First-principles data

LiHSe (Ama2); RS-DDH; computed band gap 4.55 eV
Ba3Sr3S2Se4 (C2); GW (G0W0@PBEsol); computed band gap 3.24 eV
Ba2HfTiRh2As4 (C222); mBEEF; computed band gap 0.00 eV
AgSbS (Pmn21); HSE06; computed band gap 0.00 eV
4H-SiC (P63mc), at 5 GPa; HSE12s; computed band gap 3.17 eV; vs measured: SiC (4H, P63mc) at ambient pressure: band gap = 3.26 eV (indirect)
Lu3GaSiGe3O14 (C2/m); PBEsol0; computed band gap 4.55 eV
HfSnO4 (P21/c); PBEsol; computed band gap 2.56 eV
BaSbAsO6 (P312), under an applied pressure of 8 GPa; DD-r2SCANH; computed band gap 7.02 eV